Calculated properties

r²SCAN+rVV10 run on ZrP2Se (No. 6) finished: interband ε2 (0.5 eV) = 0.00, interband ε2 (0.75 eV) = 0.02, interband ε2 (1 eV) = 1.2, interband ε2 (1.25 eV) = 19, interband ε2 (1.5 eV) = 22, interband ε2 (2 eV) = 12
DFT-r2SCAN run on MgZrNiIr (No. 216) finished: interband ε2 (0.5 eV) = 68, interband ε2 (0.75 eV) = 56, interband ε2 (1 eV) = 36, interband ε2 (1.25 eV) = 15, interband ε2 (1.5 eV) = 11, interband ε2 (2 eV) = 9.3
r²SCAN+rVV10 run on NiAsTe4 (P2/m) finished: interband ε2 (3 eV) = 16, interband ε2 (5 eV) = 4.4
DFT-r2SCAN run on Ti4Mn3Ir (Pmmm) finished: interband ε2 (0.5 eV) = 45, interband ε2 (0.75 eV) = 32, interband ε2 (1 eV) = 27, interband ε2 (1.25 eV) = 29, interband ε2 (1.5 eV) = 31, interband ε2 (2 eV) = 24
DFT-r2SCAN run on AgIn2Sn (No. 164) finished: interband ε2 (3 eV) = 5.8, interband ε2 (5 eV) = 2.8
DFT-r2SCAN run on Mg2In3Sn3 (No. 47) finished: interband ε2 (0.5 eV) = 132, interband ε2 (0.75 eV) = 101, interband ε2 (1 eV) = 71, interband ε2 (1.25 eV) = 46, interband ε2 (1.5 eV) = 30, interband ε2 (2 eV) = 21
DFT-r2SCAN run on Sc3Ni8In (R3m) finished: interband ε2 (0.5 eV) = 93, interband ε2 (0.75 eV) = 47, interband ε2 (1 eV) = 43, interband ε2 (1.25 eV) = 45, interband ε2 (1.5 eV) = 36, interband ε2 (2 eV) = 18
DFT-r2SCAN run on Sc2WRu3 (No. 164) finished: interband ε2 (3 eV) = 24, interband ε2 (5 eV) = 16